Computed values

| Compound | Space group | Method | Remark | Result |
|---|---|---|---|---|
| ScNbRu4 | F-43m, No. 216 | HSE06 hybrid DFT | - | N(E) within ~0.2 eV of EF 0.877 states/eV per atom |
| Sr2Mn4PbGe3 | Amm2, No. 38 | r2SCAN meta-GGA | doubtful: it relaxed to a cell whose proportions differ from the given one's by over 8% | N(E) within ~0.2 eV of EF 0.320 states/eV per atom; spin polarization near the Fermi level 16.71 %; G_VRH 35.60 GPa; polycrystalline Young's modulus (Hill) 87.38 GPa; highest spin moment of any atom 4.060 μB; Hill-averaged Poisson ratio 0.227 |